Computed values

alpha-germanium, substitutional gold, at the measured lattice, charge 0, spin 1/2, about Cs symmetry, nucleus: Ge with 4 Ge at 2.45 to 2.49 Å, 4.55 Å from the atom with the most spin, mean of 2 alike / HSE06 hybrid DFT (remark: sensitive to the k-mesh; rough, as it's sensitive to the k-mesh; the isotropic part lacks core polarization) / isotropic ⁷³Ge hyperfine constant: -4.62 MHz / b(⁷³Ge) (hyperfine tensor with A∥ = a + 2b): -1.01 MHz
hexagonal germanium dioxide, defect pair of a hafnium substitutional on germanium and a phosphorus substitutional on germanium, charge 0, spin 1/2, about C1 symmetry, nucleus: Ge with 3 O at 1.77 to 1.79 Å, with the most spin / r2SCAN on HSE06 geometries (remark: this charge is never the stable one; the isotropic part lacks core polarization) / isotropic ⁷³Ge hyperfine constant: -807 MHz / b(⁷³Ge) (hyperfine tensor with A∥ = a + 2b): -18.8 MHz
wurtzite AlN [P63mc], Ga on Al's site next to Ge on Al's site, charge 0, spin 1/2, about Cs symmetry, nucleus: Ge with 4 N at 1.96 to 1.99 Å, part of the defect and with the most spin / r2SCAN on HSE06 geometries (remark: this charge is never the stable one; the isotropic part lacks core polarization) / isotropic ⁷³Ge hyperfine constant: -544 MHz / b(⁷³Ge) (hyperfine tensor with A∥ = a + 2b): -8.39 MHz
alpha-alumina [#167], defect pair of a germanium substitutional on aluminum and a lanthanum substitutional on aluminum, charge 0, spin 1/2, about C1 symmetry, nucleus: Ge with 6 O at 1.94 to 2.15 Å, part of the defect and with the most spin / r2SCAN on HSE06 geometries (remark: this charge is never the stable one; the isotropic part lacks core polarization) / isotropic ⁷³Ge hyperfine constant: -1457 MHz / b(⁷³Ge) (hyperfine tensor with A∥ = a + 2b): -3.47 MHz
zinc-blende SiGe [F-43m], Ga on Si's site next to interstitial H, an ordered alloy, charge -1, spin 1/2, about Cs symmetry, nucleus: Ge with 1 H at 1.72 Å, 2 Si at 2.36 Å and 1 Ga at 2.40 Å, 3.29 Å from the atom with the most spin / DD-PBE0 on HSE06 geometries (remark: this charge is never the stable one; probably depends on the cell's size; the isotropic part lacks core polarization) / isotropic ⁷³Ge hyperfine constant: -21.8 MHz / b(⁷³Ge) (hyperfine tensor with A∥ = a + 2b): -7.48 MHz
monoclinic zirconia [#14], defect pair of a germanium substitutional on zirconium and a nitrogen substitutional on oxygen, charge 0, spin 1/2, on the O site with 3 Zr at a mean 2.09 Å, about C1 symmetry, nucleus: Ge with 5 O at 1.86 to 2.07 Å and 1 N at 1.93 Å, part of the defect, 1.93 Å from the atom with the most spin / DD-PBE0 on HSE06 geometries (remark: this charge is never the stable one; the isotropic part lacks core polarization) / isotropic ⁷³Ge hyperfine constant: 23.4 MHz / b(⁷³Ge) (hyperfine tensor with A∥ = a + 2b): 0.46 MHz